Calculated properties

Ni3Be2ZnGe (Cmcm) by a learned potential, on a structure that the potential relaxed and DFT didn't => MLIP-relaxed volume (no DFT relaxation) 10.80 Å³ per atom, energy of formation ΔE<sub>f</sub> from a machine-learned interatomic potential at the geometry optimized with that potential rather than DFT -0.315 eV per atom, MLIP energy above competing phases (MLIP-relaxed structure, no DFT relaxation) 56 meV atom⁻¹